Simulation summary

Compound & System & Method & Remark & Result \\
\hline
gas-phase ion-pair formation e⁻ + InH(NEtMe) → In(NEtMe)⁺ + H⁻ + e⁻ & - & CCSD(T)//ωB97X-D3(BJ) & not checked against measurements & 0 K thermochemical limit for the reaction 7.21 eV \\
one Ta atom on free-standing monolayer 1T-HfSe2 with two Se vacancies, one in each face and as close as they can be & where it lands, in a periodic sheet of 46 atoms & HSE06+rVV10 on r2SCAN+rVV10 geometries & the spin state depends on the k-mesh & E_HOMO vs. vacuum level on the side with the atom -4.81 eV; LUMO level, with the atom-side vacuum level as zero -4.51 eV \\
amorphous form of Ga2O3 & Ga atom (bonded to 4 O at 1.81 to 1.90 Å), defect-free, melt-quenched sample 3 & LAK on r2SCAN geometries & such values missed their lab check; a learned potential made the glass & ⁷¹Ga C_Q -21.7 MHz \\
the gas-phase dissociative electron attachment e⁻ + Si(iPr)4 → Si(iPr)3⁻ + iPr & - & B2GP-PLYP-D3(BJ)//ωB97X-D3(BJ) & not checked against measurements & 0 K thermochemical limit for the reaction 2.45 eV \\
c-silicon & Cl(i) center, net magnetization 0 μB (q = +1), 1 μB (q = 0) & HSE06 & depends on the cell's size; such values missed their lab check & photoluminescence linewidth at 0 K for recombination of a valence-band hole with the defect in charge state 0 0.08 eV \\
baddeleyite-type hafnia & Sn(Hf) center, net magnetization 1 μB (q = -1), 0 μB (q = -2) & HSE06 & one charge is never the lowest (negative U); the host also self-traps holes; such values missed their lab check & photoluminescence linewidth at 0 K for recombination of a valence-band hole with the defect in charge state -2 0.58 eV \\
unpassivated NiO(100) surface & etch step Br2(g) → 2 Br (each on 1 Ni) (Br2 breaking its Br-Br bond), surface area of 1.38 nm² per cell & r2SCAN+rVV10 & not checked against measurements; a structure isn't fully relaxed; no Hubbard U & reaction energy relative to the separated reactants -1.46 eV \\
amorphous In-Ga-Zn oxide (In:Ga:Zn = 1:1:2) & Zn atom (neighbours O at 1.87, 1.96 and 1.99 Å; nearest metal Zn at 2.73 Å; 4.22 Å from the defect) at an O vacancy holding one H (charge 0; as H on metal; the missing O was bonded to 1 Ga and 2 Zn; nearest metals Ga at 1.8 Å, Zn at 2.1 Å, Zn at 2.7 Å, Zn at 2.8 Å and Zn at 3.7 Å) & r2SCAN & not checked against measurements; a learned potential made the glass; it may ionize in a larger cell; the isotropic part lacks core polarization; this form is never the stable one in HSE06 & contact hyperfine coupling to the Zn-67 nucleus 114 MHz; smallest-magnitude principal value of the ⁶⁷Zn hyperfine tensor 105 MHz; ⁶⁷Zn hyperfine coupling A_yy (intermediate-magnitude principal value) 110 MHz; principal ⁶⁷Zn HFCC (largest in magnitude) 126 MHz \\